Computed values

Compound, Symmetry, Case, Theory, Remark, CBM depth below vacuum [eV]
Al2Si2O7, C2/m, "(010) surface, 8.1 Å film", WC, -, 2.97
Ga5N2As2Sb, "R3m, #160", "(11-20) surface plane, film 5.6 angstroms in thickness", DFT-r2SCAN, -, 4.39
ordered InGaS2.5Se0.5, "C2, #5", "(100) surface plane, film 4.6 angstroms in thickness", DFT-r2SCAN, -, 5.11
ordered Mg0.2Cd0.8O, -, "(001)-oriented film, thickness ≈ 9 Å", HSE12s, doubtful: this k-mesh is coarse for a metal, 3.74
LaCa2SbO6, "P2_1/c, #14", "(001) surface plane, film 12.3 angstroms in thickness", HISS+SOC, "doubtful: the cells may differ in a second way, such as a distortion that only some of them made, so their differences needn't come from the stated change", 1.13
Sr2YTaO6, P21/c, "(010) surface, 11.7 Å film", DFT-PBEsol, -, 2.13
SnAt2, -, sheet, DFT-HSE06, -, 3.86
SrNa2O2, "P-3m1, #164", "(11-20) surface plane, film 9.4 angstroms in thickness", TM, -, 1.90
beta-PtO2, -, "(110) surface plane, film 6.4 angstroms in thickness", TASK, -, 6.60
TlIO4, "I4_1/a, #88", "(001) surface plane, film 12.6 angstroms in thickness", DFT-PBEsol, -, 5.45
AuSr2N, "R-3m, #166", "(11-20) surface plane, film 5.7 angstroms in thickness", DFT-HSE06, -, 2.69
Li2ThBr6, P-31m, "sheet, 2 layers", rVV10, -, 3.64
PbO2, -, "(010)-oriented film, thickness ≈ 15 Å", DFT-PBEsol, -, 7.15
ordered In0.25Ga0.75P0.25As0.75, "R3m, #160", "(11-20) surface plane, film 8.1 angstroms in thickness", DFT-PBEsol, -, 4.02
rhombohedral BiBaO3, -, "(11-20) surface plane, film 12.4 angstroms in thickness", HSEsol, -, 3.79
NbLuSr2O6, "P2_1/c, #14", "(010) surface plane, film 8.7 angstroms in thickness", DFT-HSE06, -, 2.01
Ga2HgSe2, -, "(010)-oriented film, ~9 Å thick ({11-20} of the parent hexagonal lattice)", DFT-PBEsol, -, 4.17
La2Pd2O5, P42/m, "(101) surface, 8.5 Å film", DFT-HSE06, -, 3.27
MnMg2I6, -, "v_I (q = 0) in a sheet, periodic cell with 36 atoms", DFT-HSE06, -, 2.79
Ag2MgSiS4, "I-42m, #121", "(100) surface plane, film 11.0 angstroms in thickness", DFT (LDA), -, 4.73
Mo2WSe3Te3, -, "Te_Se (q = 0) (next to 3 Mo) in a sheet, periodic cell with 27 atoms", r2SCAN+rVV10, doubtful, 3.63
geikielite (TiMgO3), -, "(10-11) surface plane, film 16.7 angstroms in thickness", r2SCAN+D3(BJ), -, 2.68
BiHgBaNa, "F-43m, #216", "(110) surface plane, film 5.7 angstroms in thickness", DFT-r2SCAN, -, 2.24
Zn2CdS3, "P31m, #157", "(10-10) surface plane, film 17.5 angstroms in thickness", DFT-HSE06, -, 3.56